Calculated properties

Crystal; Symmetry; Functional; Remark; Formation energy [eV per atom]
ordered GeS0.5SeTe0.5; P3m1, #156; PET-MAD-S 1.6 (machine-learned potential); doubtful: it includes the strain energy of another functional's geometry; -0.1